Computed values

Compound; System; Theory; Remark; Stable defect charge from VBM to CBM of amorphous In2O3 [e]
Hf_In near the a-HfO2/a-In2O3 interface; 1.2 Å from interface 1 in a-In2O3, coordinated by 5 O; HISS; "one site in one model; shallow levels aren't counted"; 1